optB88-vdW//rev-vdW-DF2 predicts that Br loss from MoO₂Br₂* to give MoO₂Br* and Br* on the Si-terminated (112) facet of tetragonal-phase MoSi₂ already carrying 12.1 O adatoms per nm² (1.24 nm² cell) (remark: this method puts whole depositions too far uphill; the surface itself rearranges; the layer rearranges into a higher form than its reference, and a lower one may exist; it may split as it lands; the layer has a lower arrangement that the search missed; may include a further rebuilding of the surface) has a ΔE of reaction with adsorbates at infinite separation of -0.27 eV.

rev-vdW-DF2 gives the surface reaction IrO(ads) → Ir(ads) + O(ads) on Ir(100) (remark: this method puts whole depositions too far uphill) a ΔE of reaction with adsorbates at infinite separation of 0.91 eV.

optB88-vdW//rev-vdW-DF2 gives the reaction acac* → CH3C(CH)O* + CH3CO* on Al/Ru-terminated RuAl(110) (acac: acetylacetonate) (remark: not checked against measurements) a ΔE of reaction with adsorbates at infinite separation of -0.30 eV.

RPBE//rev-vdW-DF2 gives the surface step H₂O* + I* → HI* + OH* on an Mo(321) slab carrying 6.3 preadsorbed I atoms per nm² (1.11 nm² cell) (remark: not checked against measurements; an adsorbed state may be short-lived) a ΔE of reaction with adsorbates at infinite separation of 0.77 eV.

optB88-vdW//rev-vdW-DF2 gives *CH₃C → *CH₂C + *H on the Co/Si-terminated CoSi₂(110) facet (remark: not checked against measurements) a ΔE of reaction with adsorbates at infinite separation of 0.48 eV.

optB88-vdW//rev-vdW-DF2 gives cleavage of SiH₃Cl* into SiH₂Cl* + H* on a NiSi₂(111) slab terminated by Si and pre-covered by 1.7 PF₃ per nm² (1.15 nm² cell) (remark: not checked against measurements; an adsorbed state may be short-lived) a ΔE of reaction with adsorbates at infinite separation of -0.84 eV.

r2SCAN+rVV10//rev-vdW-DF2 gives the reaction Al(MeCp)I* → Al(MeCp)* + I* on Al-terminated D023-ZrAl3(110) (remark: this method puts whole depositions too far uphill) a ΔE of reaction with adsorbates at infinite separation of -0.23 eV.

rev-vdW-DF2 predicts that the surface reaction SiHF₂_ads → SiF₂_ads + H_ads on single-crystal Pt(111) (remark: not checked against measurements) has a ΔE of reaction with adsorbates at infinite separation of -1.06 eV.

rev-vdW-DF2 gives the reaction CuI* + H* → Cu* + HI* on Al-terminated θ-CuAl2(001) precovered with 19.2 H per nm² (1.46 nm² cell) (remark: this method puts whole depositions too far uphill; the surface itself rearranges) a ΔE of reaction with adsorbates at infinite separation of 1.38 eV.

RPBE//rev-vdW-DF2 gives the reaction Al(N(CH3)2)Cl2* → AlCl2* + N(CH3)2* on Al/Cu-terminated η2-CuAl(001) (axes b < c < a) (remark: this method puts whole depositions too far uphill) a ΔE of reaction with adsorbates at infinite separation of 0.71 eV.

HSE06-D3(BJ)//r2SCAN+rVV10 predicts that the reaction C2H5* → H* + C2H4(g) (β-hydride elimination; the group's β H atom goes to the In atom that bore the alkyl) at two neighbouring top atoms (In-C2H5 and In-H) on otherwise H-covered InN(0001) (H on three top atoms in four, 1.30 nm² cell) (remark: not checked against measurements) has a reaction energy ΔEr to the isolated products of 1.65 eV, a ΔE(ads. products), pre-desorption reaction energy of 0.72 eV and a desorption energy E_des (gaseous product) of 0.93 eV.

RPBE//r2SCAN+rVV10 gives the reaction O-AlMeCl* + H → O-AlCl(CH2)* + H2 (hydrogen abstraction by a radical; following O-H* + AlMe2Cl → O-AlMeCl* + CH4; the grafted Al is bonded to one O and one OH of the surface) on α-cristobalite SiO2(101) with 4.9 single silanols per nm² (1.63 nm² cell) (remark: not checked against measurements) an overall reaction energy ΔE (isolated reactants → isolated products) of -0.17 eV, an energy of the adsorbed products relative to the separated reactants, prior to desorption of -0.16 eV and a desorption energy of the gaseous byproduct of -0.01 eV.

r2SCAN+rVV10//rev-vdW-DF2 gives the reaction Hf(MeCp)(NH2)* → Hf(MeCp)* + NH2* on Hf/N-terminated HfN(100) (remark: this method puts whole depositions too far uphill) a ΔE of reaction with adsorbates at infinite separation of 1.11 eV.

RPBE//rev-vdW-DF2 predicts that HCHO* → CH₂* + O* on Ru(0001) at a MeCp precoverage of 1.9 nm⁻² (1.59 nm² cell) (remark: not checked against measurements) has a ΔE of reaction with adsorbates at infinite separation of -0.93 eV.

RPBE//r2SCAN+rVV10 gives the etch step (*O)(*Si)(*SiCl)SiCl + Cl(g) → Si-Cl-Si, with the radical bridging the two atoms whose bond has parted (Cl• breaking the Si-Si dimer bond; O inserted in one of its back bonds) on Si(100)-(2×1), with one Cl on each dimer atom (1.18 nm² cell) (remark: not checked against measurements; its electronic state is in doubt; without the halogen atom's spin-orbit coupling) a product energy with respect to the separated reactants of -0.78 eV.

r2SCAN+rVV10//rev-vdW-DF2 gives the surface reaction PF₂O_ads → PFO_ads + F_ads on single-crystal Rh(100) (remark: not checked against measurements) a ΔE of reaction with adsorbates at infinite separation of 0.01 eV.